LiAgAl2Sn2Se8 (Imm2); PET-OMAD-S (machine-learned potential); average volume per atom: 23.2 A^3/atom
CsTaSb2O8 (C2/m), using the CsTaAs2O8 cell parameters; PBEsol; median ħω of optical transitions: 6.950 eV
Ta3CdN (Cmcm); HSE06; electronic DOS in a window of about ±0.2 eV centered on the Fermi energy: 0.251 states/eV per atom
MgGd2FeO6 (C2/m), pressurized to 6 GPa; HSE06; total magnetic moment per atom: 1.60 μB per atom
Nb2Co8NiAl (P3m1); SevenNet-0 (machine-learned potential); lowest q = 0 optical phonon frequency ν_opt (minus sign if imaginary): -49.24 cm⁻¹
K4Li2AlGaP4 (I222); PBEsol (remark: doubtful); mh* (harmonic average over directions): 1.648 m_0
B-Ta2O5 (C2/c), -4.5% strain applied along the [100] axis; MACE-MPA-0 (machine-learned potential); ΔE vs. the undeformed cell: 18.92 meV/atom; axial stress under uniaxial loading (tensile positive): -10.80 GPa
BeCdPb2As4 (I-4), -3.6% strain applied along the [110] axis; HSE06; computed energy gap: 0.00 eV